Simulation summary

r2SCAN+rVV10 gives BaP2 (space group P21/c) (at 300 K) a κph of 0.79 W/(m·K), a κL (isotopically pure) of 0.79 W/(m·K), a phonon thermal conductivity for a grain size of 100 nm of 0.68 W/(m·K), a thermal diffusivity due to phonons of 0.56 mm²/s, a volumetric specific heat at constant volume of 1.42 MJ/(m³ K) and a heat-capacity-weighted anharmonic linewidth (% of frequency) of 4.4. r2SCAN gives Sc2P3N7 (space group P-421m) a F_vib(50 K) of 104 meV/atom, a F_vib(100 K) of 103 meV/atom, a F_vib(200 K) of 99 meV/atom, a F_vib(298 K) of 89 meV/atom, a F_vib(600 K) of 31 meV/atom and a F_vib(1000 K) of -95 meV/atom. r2SCAN predicts that Zn₂Sn₃O₈ (space group #12) (absolute temperature 600 K) has a lattice contribution to the thermal conductivity parallel to a of 5.5 W/(m·K), a lattice thermal conductivity κl in the b direction of 9.7 W/(m·K) and a lattice thermal conductivity along [001] of 11 W/(m·K). r2SCAN predicts that the B 1s core level of ScRu4B4 (space group I41/acd) (reference: ZrB2, in space group 191) has a binding energy below the Fermi energy of 187.53 eV, a binding energy shift ΔEB of -0.37 eV, an initial-state component of the XPS chemical shift of -0.13 eV and a final-state contribution to the CLS of -0.24 eV. r2SCAN predicts that strontium hexafluorozirconate (SrZrF₆) (space group #67) (remark: has imaginary modes) has a softest phonon mode frequency (negative if unstable) of -20 cm^-1, a maximum phonon wavenumber of 612 cm^-1 and a maximum ωLO(Γ) of 612 cm^-1. r2SCAN predicts that Mn₂SiS₄ olivine (absolute temperature 600 K) has a heat-carrier mean free path (median) of 15 nm, a median group velocity vg of the heat carriers of 2.9 km s⁻¹ and a median relaxation time of heat-carrying phonons of 4.6 ps. r2SCAN gives Y₃AlN (space group #221) a ħω_p of 3.2 eV, an rms electron speed at EF of 0.47 ×10⁶ m/s, an ω_log of 21 meV, a coupling-weighted RMS phonon energy of 27 meV, a product λ⟨ω²⟩ of electron-phonon coupling strength and mean-square phonon energy of 160 meV² and a median phonon energy weighted by α²F(ω)/ω of 19 meV. r2SCAN gives AgAsO₄ (space group #15) (absolute temperature 600 K) a heat-carrier mean free path (median) of 17 nm, a median group velocity vg of the heat carriers of 2.5 km s⁻¹ and a median relaxation time of heat-carrying phonons of 6.4 ps. r2SCAN predicts that Y3NbO7 (space group C2221) (remark: signs depend on the cell's orientation) has a nonlinear optical coefficient d14 of -0.05 pm/V. PBEsol with spin–orbit coupling gives YAu₂ (space group #139) a TCR at 300 K of 0.35 % per K, a 77 K resistivity of 2.5 micro-ohm cm, a lowest 8 nm nanowire resistivity among the three axes at 300 K of 27 micro-ohm cm, a current-weighted MFP at 300 K of 14 nm, a Drude lifetime τD at T = 300 K of 18 fs and an electron thermal conductivity ke at 300 K (WF law) of 62 W/(m·K). r2SCAN+rVV10 gives BiCuSe₂ (space group #62) (absolute temperature 300 K) a frequency ω at which the normalized cumulative κL reaches 50% of 24 cm^-1 and a frequency ω at which the normalized cumulative κL reaches 90% of 51 cm^-1. r2SCAN+rVV10 gives Ag₂BeSnTe₄ (space group #121) (absolute temperature 300 K) a phonon frequency at 50% of cumulative κ_lat (grain size 100 nm) of 35 cm^-1 and a phonon frequency at 90% of cumulative κ_lat (grain size 100 nm) of 64 cm^-1. r2SCAN predicts that SrTaO₃ (space group #62) has an average on-site IFC (Sr) of 65 N/m, an average on-site IFC (Ta) of 461 N/m and an average on-site IFC (O) of 193 N/m. r2SCAN+U gives SrVSi₂O₆ (space group #15) (absolute temperature 600 K) an a-axis κph within one 100 nm crystallite of 3.0 W/(m·K), an intragranular κ_lat along the b axis (grain size 100 nm) of 2.3 W/(m·K) and an intragranular κ_lat along the c axis (grain size 100 nm) of 4.2 W/(m·K). r2SCAN gives lithium nitridotungstate (Li₆WN₄) (space group #137) an rms displacement of Li along c at 298 K of 0.100 Å, a Li RMS displacement ⊥ c at 298 K of 0.099 Å, an rms displacement of W along c at 298 K of 0.056 Å, a W RMS displacement ⊥ c at 298 K of 0.053 Å, an rms displacement of N along c at 298 K of 0.076 Å and a N RMS displacement ⊥ c at 298 K of 0.074 Å. r2SCAN predicts that Na₂Sb₄O₇ (space group #15) has a clamped-ion dielectric permittivity ε(∞) of 3.72, an ε_ion of 11.1, an index of refraction of 1.93, a birefringence of 0.172, a sub-bandgap reflectance of 0.101 and an electronic polarizability αe of 27.1 Å³ per formula unit.